Calculated properties

At the AM05 level, the point defect Br_Se in Zn7S4Se3 in R3 (1 of 6 replaced) (remark: doubtful: it includes the strain energy of another functional's geometry) shows a substitution energy of 1.8 eV.

According to r2SCAN meta-GGA, the point defect Cl_S (next to 2 Hf and 1 V) in hafnium zirconium vanadium sulfide Hf2ZrVS8 in P2/m (1 of 16 replaced) (remark: doubtful: it includes the strain energy of another functional's geometry) has a substitution energy of -1.3 eV.

According to MACE-MPA-0 (machine-learned potential), In substituting for Si in Mg2GeSiN4 in Pmn21 (1 in 4) has a substitution energy of 4.4 eV.

At the MS-B86bl level, the point defect C_N in Sr4CaB3N6 in Im-3m (1 of 12 replaced) (remark: doubtful: it includes the strain energy of another functional's geometry) shows a substitution energy of 0.9 eV.

At the rVV10 level, the point defect Sb_Se (site 3 of 3) in Hf2SnSSe5 in Cm (1 of 30 replaced) (remark: doubtful) shows a substitution energy of 1.0 eV.

According to vdW-DF2, the point defect K_Ba in barium lead tin oxide BaPbSn2O6 in Pmm2 (1 of 4 replaced) (remark: doubtful: it includes the strain energy of another functional's geometry) has a substitution energy of 4.2 eV.

At the r2SCAN meta-GGA level, the point defect In_Ru in intermetallic RuCo2Ni in P-6m2 (1 of 9 replaced) shows a substitution energy of 0.4 eV.

According to HSE06 hybrid DFT, the point defect Pt_Li in lithium niobium oxide LiNb3O8 in Cmcm (1 of 4 replaced) has a substitution energy of 5.2 eV.

According to DFT-LDA, the point defect Sn_Ge in GeS2 in P4_2/nmc (1 of 8 replaced) (remark: doubtful: it includes the strain energy of another functional's geometry) has a substitution energy of 0.0 eV.

According to rMS-RPBEl, the point defect Ga_Pb in lead cadmium tin telluride PbCdSn2Te4 in P2/m (1 of 4 replaced) (remark: doubtful: it includes the strain energy of another functional's geometry) has a substitution energy of 0.5 eV.

At the vdW-DF-C09 level, the point defect Mn_Ti in titanium silicide Ti2Si3 in P6_3/mmc (1 of 16 replaced) (remark: doubtful: it includes the strain energy of another functional's geometry) shows a substitution energy of 1.4 eV.

At the MACE-MPA-0+D3(BJ) (machine-learned potential) level, the point defect Tl_In in barium indium oxide Ba3In2O6 in I4/mmm (1 of 6 replaced) shows a substitution energy of 2.2 eV.

According to r2SCAN meta-GGA, the point defect Fe_Pt (site 7 of 7) in platinum nickel silicide Pt7NiSi8 in Pm (1 of 14 replaced) has a substitution energy of 0.8 eV.

At the MACE-MPA-0 (machine-learned potential) level, the point defect Zr_Sc (site 2 of 3) in scandium selenide Sc3Se2 in Pnma (1 of 24 replaced) shows a substitution energy of 0.4 eV.

According to r2SCAN meta-GGA, the point defect Bi_S in palladium platinum sulfide PdPt3S4 in P4_2/m (1 of 16 replaced) has a substitution energy of 2.7 eV.

According to optPBE-vdW, Sc substituting for Hf in HfSi2 in C2/c (1 in 10) (remark: doubtful: it includes the strain energy of another functional's geometry) has a substitution energy of -0.3 eV.

According to HSE06 hybrid DFT, the point defect Pt_Ge (6-fold site) in Ge3N4 in I4_1/amd (1 of 12 replaced) (remark: doubtful: it includes the strain energy of another functional's geometry) has a substitution energy of 1.4 eV.

According to SevenNet-l3i5 (machine-learned potential), Ga substituting for Al in Ca3Al2P4 in C2/c (1 in 8) has a substitution energy of 0.6 eV.

At the GGA-PBEsol level, the point defect Al_Sb in titanium niobium gallium antimonide Ti7Nb3Ga3Sb3 in P-62m (1 of 6 replaced) shows a substitution energy of 0.5 eV.

According to r2SCAN meta-GGA, the point defect Ta_Nb in intermetallic NbRh in P4/mmm (1 of 16 replaced) has a substitution energy of -0.2 eV.

According to MACE-MPA-0+D3(BJ) (machine-learned potential), the point defect Si_S (3-fold site) in chalcostibite CuSbS2 (1 of 16 replaced) has a substitution energy of 1.8 eV.

According to rVV10, the point defect Mn_Ru in ordered RuCl2.5I0.5 in Amm2 (1 of 8 replaced) (remark: doubtful) has a substitution energy of -1.4 eV.

According to r2SCAN meta-GGA, Mg substituting for In (site 1 of 2) in Pt12PdIn3 in P4/mmm (1 in 6) has a substitution energy of -0.8 eV.

At the vdW-DF2 level, the point defect Ru_Ga in gallium telluride Ga2Te5 in I4/m (1 of 8 replaced) (remark: doubtful: it includes the strain energy of another functional's geometry) shows a substitution energy of 1.9 eV.

At the r2SCAN meta-GGA level, the point defect Sb_Si in tantalum cobalt silicide Ta2Co3Si in P6_3/mmc (1 of 6 replaced) shows a substitution energy of 2.2 eV.

At the mBEEF level, the point defect Cl_S in magnesium cadmium zinc sulfide MgCdZn2S4 in I-42m (1 of 20 replaced) (remark: doubtful: it includes the strain energy of another functional's geometry) shows a substitution energy of 1.5 eV.

At the GGA-PBEsol level, the point defect Ir_Rh in manganese rhodium silicide MnRhSi in Pnma (1 of 8 replaced) shows a substitution energy of 0.2 eV.

At the PET-OMAD-S (machine-learned potential) level, the point defect Al_Si (site 4 of 7) in ordered Sn0.125Si0.875 in Pmm2 (1 of 28 replaced) shows a substitution energy of 0.5 eV.

According to GGA-PBEsol, Zn substituting for Pd (10-fold site) in Hf2VPd2Ni2As4 in Pm (1 in 6) has a substitution energy of 1.4 eV.

At the r2SCAN+SOC level, Hg substituting for Zn in Ca5Zn2Al in Fmmm (1 in 8) (remark: doubtful: it includes the strain energy of another functional's geometry) shows a substitution energy of -0.9 eV.

According to r2SCAN meta-GGA, the point defect Cu_Fe in calcium ruthenium iron silicide CaRuFeSi2 in I-4m2 (1 of 5 replaced) has a substitution energy of -0.7 eV.

According to MS-PBEl, the point defect Sn_Al in B8 AlP (1 of 36 replaced) (remark: doubtful: it includes the strain energy of another functional's geometry) has a substitution energy of 1.7 eV.